Simulation summary

crystal & symmetry & case & theory & volume [Å³ per atom] \\
\hline
GeSi3C3Sn & P3m1 & under an applied pressure of 3 GPa & LDA & 13.4 \\